Computed values

Q: What does LDA give for GeH4 (C2/c) (remark: doubtful: it relaxed to a cell whose proportions differ from the given one's by over 8%)?
A: The energy difference ΔE with respect to the P212121 phase is 115.6 meV/atom.

Q: What does PET-OMat-S (machine-learned potential) give for TeS2 (P63/mmc) (remark: doubtful: it includes the strain energy of another functional's geometry)?
A: The energy difference ΔE with respect to the P212121 phase is 144.8 meV/atom.